Simulation summary

- threefold oxygen vacancy next to both dopants in (Sn, Y) co-doped ZrO2 at Δμ(O) = −3 eV: VASP (HSE06 single points, Freysoldt) thermal depth of the first trapped electron 1.67 eV, ionic relaxation energy for the first excess electron 1.70 eV, first-electron optical trap depth 3.37 eV, binding energy E_b 1.16 eV
- complex of lanthanum and an adjacent fourfold-coordinated vacancy in HfO2 with Δμ(O) set to −2 eV: VASP (PBEsol, Makov-Payne) thermal depth of the first trapped electron 1.51 eV, ionic relaxation energy for the first excess electron 0.984 eV, U parameter of the defect centre 0.544 eV
- fourfold vacancy beside Sn and Sc in Y2O3 at Δμ(O) = −2 eV: our DFT code (r2SCAN, Freysoldt) thermal depth of the first trapped electron 2.86 eV, first-electron optical trap depth 4.36 eV